Calculated properties

When tetragonal Mg₃Sc₄Ti [P4/mmm, #123] is calculated with rVV10 (remark: doubtful: it includes the strain energy of another functional's geometry), the formation energy from the elements is 0.0 eV/atom.

We ran SOGGA11 on rhombohedral ZnHOF [R3m, #160] (input structure in space group R3m) and found that its formation energy from the elements is -1.4 eV/atom.

We ran DFT-PBEsol on tetragonal Y₄Au₃Cd [P4/mmm, #123] and found that its formation energy from the elements is -0.7 eV/atom.

When cubic MgTiAuPt [F4̄3m, #216] is calculated with AM05 (remark: doubtful: it includes the strain energy of another functional's geometry), the formation energy from the elements is -0.6 eV/atom.

We ran DFT-r2SCAN on hexagonal Sr₂PdAl₂Ga [P6̄m2, #187] and found that its formation energy from the elements is -0.5 eV/atom.

When tetragonal Ti₃AuRh₂ [P4/mmm, #123] is calculated with DFT-r2SCAN, the formation energy from the elements is -0.7 eV/atom.

We ran revTPSS on PdSb2 [Pnnm] and found that its formation energy from the elements is -0.3 eV/atom.

We ran DFT-r2SCAN on tetragonal ScTiPtGa [P4mm, #99] and found that its formation energy from the elements is -0.8 eV/atom.